Calculations on CoCuP (F-43m) with DFT-LDA yield a density of electronic states g(E) within roughly 0.2 eV on either side of the Fermi level of 0.760 states/eV per atom and an average Fermi velocity of 4.706 10⁵ m/s. Calculations on ordered Hg0.375Zn0.625S0.75Se0.25 (P3m1) with r²SCAN (remark: doubtful: the gap is so narrow that the bands may be inverted) yield a hole conductivity effective mass (directional harmonic mean) of 0.282 m_0.